First-principles data

We ran r2SCAN+rVV10 on the reaction Al-O + NH3 → Al-NH2 + H-O of one molecule with one Al-O bond in vitreous HfAl₂O₅ (precursor complex for attack at the Al of one AlO5 unit, on a typical 1.82 Å bond whose leaving O is shared by 3 Al at 98° and 132° to it) (remark: a learned potential made the glass; other bonds change too) and found that its Bader charge of the attacked Al is 2.50 e, its Bader charge of the leaving O is -1.65 e, its Bader charge of the molecule's N is -1.35 e and its Bader charge of the transferred H is 0.45 e.
We ran r2SCAN+rVV10 on the reaction Al-N + H2O → Al-OH + H-N of one molecule with one Al-N bond in amorphous Al3O3N (at one 1.87 Å bond picked for a low transition state, with the attacked Al bonded to 2 O and 2 N, and the leaving N to 4 Al at angles of 82°, 110° and 156° to the bond, in the product) (remark: a learned potential made the glass; other bonds change too) and found that its Bader charge of the attacked Al is 2.46 e, its Bader charge of the leaving N is -2.07 e, its Bader charge of the molecule's O is -1.48 e and its Bader charge of the transferred H is 0.44 e.
When the reaction Al-N + HCl → Al-Cl + H-N of one molecule with one Al-N bond in vitreous AlN (at one 1.86 Å bond picked for a low transition state and for a low product, with the attacked Al bonded to 4 N, and the leaving N to 4 Al at angles of 86°, 107° and 162° to the bond, before the molecule comes) is calculated with r2SCAN+rVV10 (remark: a learned potential made the glass), the Bader charge of the attacked Al is 2.39 e and the Bader charge of the leaving N is -2.41 e.